crystal; space group; system; theory; remark; volume [Å³ per atom]
Zr3Rh; Pm-3n; -; PET-OMat-S (machine-learned potential); -; 20.0
Ta2Nb5; I4/mmm, No. 139; (001)-plane biaxial strain: +2%; DFT-r2SCAN; -; 18.3
PuAl2; Fd-3m, No. 227; -; DFT-PBEsol; not the ground state; 19.2
Ta5Mn3; P4/mmm, No. 123; +0.75% [001] uniaxial strain; DFT-PBEsol; -; 15.0
Sc2H2FBr3; P3m1, No. 156; -; rev-vdW-DF2; -; 16.9
ordered Ba0.5Sr0.5LaNO; R3m, No. 160; R3m-ordered, unlike-pair fraction 40%; DFT-r2SCAN; -; 19.0
K2MgCl2I2; I4/mmm; -; MACE-MPA-0 (machine-learned potential); -; 33.3
FrCs3H4O4; P1; P1 order with 45% unlike pairs; PET-MAD-S 1.6 (machine-learned potential); -; 18.8
GaBSb2; Aem2, No. 39; -; rev-vdW-DF2; -; 21.8
Al5InP2As4; P3m1, No. 156; +1% [1-100] uniaxial strain; GFN1-xTB (tight binding); -; 22.3
LuVPO; Pmma, No. 51; (100)-plane biaxial strain: +1%; DFT-HSE06; -; 17.4
ZnTl3AsSe4; P1, No. 1; (001)-plane biaxial strain: -0.5%; CHGNet 0.3.0 (machine-learned potential); doubtful: it relaxed to a cell whose proportions differ from the given one's by over 8%; 29.7